Crystal & Case & Functional & Specific surface energy [J/m²] \\
\hline
CrB-type YGe(100) slab & slab thickness = 10.6 Å & PBEsol+D3(BJ) & 2.15 \\